GeSnC$_2$ (R3m) was studied in LDA, where its electronic density of states near the Fermi level (within about 0.2 eV) equals 0.172 states/eV per atom and its mean Fermi velocity ⟨v$_F$⟩ equals 4.666 10⁵ m/s.
WAsBr (P$\bar{6}$m2) was studied in optB88-vdW, where its electronic density of states near the Fermi level (within about 0.2 eV) equals 0.754 states/eV per atom.
Within PBE, Ni (Fm-3m) is found to have an electronic density of states near the Fermi level (within about 0.2 eV) of 1.689 states/eV per atom, a mean Fermi velocity ⟨v$_F$⟩ of 2.804 10⁵ m/s, a spin polarization ratio near the Fermi energy of -79.87 %, a Voigt–Reuss–Hill shear modulus of 93.94 GPa, a VRH Young's modulus of 243.1 GPa and a C11 of 275.3 GPa. As measured, it has a shear modulus of 76 GPa (electroformed), a Young's modulus of 200 GPa (fcc, 298 K) and a C11 of 247 GPa (cubic, single crystal, 298 K).
Within PW91, silicon (Pm$\bar{3}$m) (+2% biaxial strain parallel to (111), zero out-of-plane strain) is found to have an electronic density of states near the Fermi level (within about 0.2 eV) of 0.449 states/eV per atom and a mean Fermi velocity ⟨v$_F$⟩ of 12.78 10⁵ m/s.
Ti$_2$Ru$_4$IrAl$_3$ (P4mm) (-0.8% equibiaxial strain in (001)) was studied in RPBE, where its electronic density of states near the Fermi level (within about 0.2 eV) equals 0.463 states/eV per atom.
Within PBE, TaNbAsP (Imm2) (+1.6% equibiaxial strain in (001)) is found to have an electronic density of states near the Fermi level (within about 0.2 eV) of 0.182 states/eV per atom, an E$_{strained}$ − E$_{unstrained}$ of 8.716 meV per atom and a mean in-plane stress (negative in compression) of 5.267 GPa.
WMo2AlN4 (Cm) (+2.25% biaxial strain in the (001) plane, other dimensions held) was studied in PBE, where its electronic density of states near the Fermi level (within about 0.2 eV) equals 0.384 states/eV per atom, its E$_{strained}$ − E$_{unstrained}$ equals 11.90 meV per atom and its mean in-plane stress (negative in compression) equals 6.383 GPa.
Within AM05, CaCuAlSb$_2$ (P3m1) is found to have an electronic density of states near the Fermi level (within about 0.2 eV) of 0.107 states/eV per atom.
Within PBE, TiCr$_3$O$_6$ (R3) is found to have an electronic density of states near the Fermi level (within about 0.2 eV) of 0.413 states/eV per atom, a spin polarization ratio near the Fermi energy of -97.44 % and a maximum spin magnetic moment on a single atom of 2.370 Bohr magnetons.
NiAs-type PtPb was studied in WC, where its electronic density of states near the Fermi level (within about 0.2 eV) equals 0.488 states/eV per atom and its mean Fermi velocity ⟨v$_F$⟩ equals 7.929 10⁵ m/s.
TaRuIrCo (Pmmm) (+1.6% [100] uniaxial strain, lateral dimensions fixed) was studied in WC, where its electronic density of states near the Fermi level (within about 0.2 eV) equals 0.890 states/eV per atom and its mean Fermi velocity ⟨v$_F$⟩ equals 3.809 10⁵ m/s.
Ba$_3$P (P6$_3$/mcm) was studied in LDA, where its electronic density of states near the Fermi level (within about 0.2 eV) equals 1.315 states/eV per atom.
Within SCAN, CaIn (Pm$\bar{3}$m) is found to have an electronic density of states near the Fermi level (within about 0.2 eV) of 0.445 states/eV per atom and a mean Fermi velocity ⟨v$_F$⟩ of 9.640 10⁵ m/s.
Within PBEsol, InWO$_3$ (Pm$\bar{3}$m) (-0.75% axial strain in the [001] direction) (remark: doubtful) is found to have an electronic density of states near the Fermi level (within about 0.2 eV) of 0.240 states/eV per atom.
KInOSe (Pmm2) was studied in LAK, where its electronic density of states near the Fermi level (within about 0.2 eV) equals 0.068 states/eV per atom.
Within PBEsol, TiWN$_2$ (P4/mmm) (in the TiNbN$_2$ lattice) is found to have an electronic density of states near the Fermi level (within about 0.2 eV) of 0.535 states/eV per atom.
Within LDA, AgAl (P$\bar{6}$m2) (-0.8% equibiaxial strain in (0001)) is found to have an electronic density of states near the Fermi level (within about 0.2 eV) of 0.229 states/eV per atom, a mean Fermi velocity ⟨v$_F$⟩ of 9.943 10⁵ m/s, an E$_{strained}$ − E$_{unstrained}$ of 1.091 meV per atom and a mean in-plane stress (negative in compression) of -1.545 GPa.
Ti$_4$MoAl$_3$ (Cm) was studied in TPSS (remark: doubtful: the average over energy may be far from the value at the Fermi level itself, and can even change the other way), where its electronic density of states near the Fermi level (within about 0.2 eV) equals 0.784 states/eV per atom.
Within PW91, InGaPSb (R3m) (strained +6.75% in shear between [0001] and [1$\bar{1}$00]) is found to have an electronic density of states near the Fermi level (within about 0.2 eV) of 0.162 states/eV per atom and a mean Fermi velocity ⟨v$_F$⟩ of 3.596 10⁵ m/s.
Within RPBE, La$_2$CoTiO$_6$ (P4/mmm) is found to have an electronic density of states near the Fermi level (within about 0.2 eV) of 0.152 states/eV per atom and a spin polarization ratio near the Fermi energy of 11.00 %.
Within PBE, Ti$_2$SiGe (Pmmm) (+1.6% [100] uniaxial strain, lateral dimensions fixed) is found to have an electronic density of states near the Fermi level (within about 0.2 eV) of 0.584 states/eV per atom.
WC-type niobium mononitride (P$\bar{6}$m2) was studied in SCAN, where its electronic density of states near the Fermi level (within about 0.2 eV) equals 0.090 states/eV per atom.
La$_2$InPbSi$_2$ (Imm2) was studied in rSCAN, where its electronic density of states near the Fermi level (within about 0.2 eV) equals 0.436 states/eV per atom.
Within PBEsol, Cd$_3$Al$_5$ (P2/m) is found to have an electronic density of states near the Fermi level (within about 0.2 eV) of 0.383 states/eV per atom.